Computed values

Compound	Space group	Case	Method	Remark	max. power factor/τ (T = 300 K) [×10¹⁰ W/(m K² s)]	max. power factor/τ (T = 600 K) [×10¹⁰ W/(m K² s)]	max. power factor/τ (T = 900 K) [×10¹⁰ W/(m K² s)]
SnSi2O6	C2/c	holes	r²SCAN with spin–orbit coupling	-	14	22	24
tetragonal CsAuI3 perovskite	I4/mmm	holes	HSE06 with spin–orbit coupling	-	18	39	57
chalcopyrite AlAgS2	-	conduction-band electrons	r²SCAN with spin–orbit coupling	-	2.0	5.5	9.9
SnLa2O5	Pnma	conduction-band electrons	r²SCAN with spin–orbit coupling	-	2.9	7.4	12
Ag2P2O5F2	C2/c	conduction-band electrons	r²SCAN with spin–orbit coupling	-	3.0	8.2	15
BeZnSe2	P-4m2	holes	r²SCAN with spin–orbit coupling	-	7.0	25	53
orthorhombic PdSe2	Pbca	electrons	r²SCAN with spin–orbit coupling	The undoped crystal's own electrons and holes change the coefficient by 10 μV/K or more up to 10²⁰ per cm³ at 300 K, up to 10²⁰ at 600 K and up to 10²⁰ at 900 K, and the second set's often at heavier doping and lower temperature too. Those values hang on the overlap, and on giving electrons and holes the same relaxation time. r2SCAN can close a real gap. HSE06 gives these bands a gap of 0.57 eV	9.3	25	44
CdBaSbF	P4/nmm	holes	r²SCAN with spin–orbit coupling	The undoped crystal's own electrons and holes change the coefficient by 10 μV/K or more up to 10¹⁹ per cm³ at 600 K and up to 10¹⁹ at 900 K, and the second set's often at heavier doping and lower temperature too. Those values, of which some even have their sign reversed, hang on the gap, and on giving electrons and holes the same relaxation time. r2SCAN usually makes a gap too narrow. HSE06 gives these bands a gap of 0.65 eV	5.3	16	31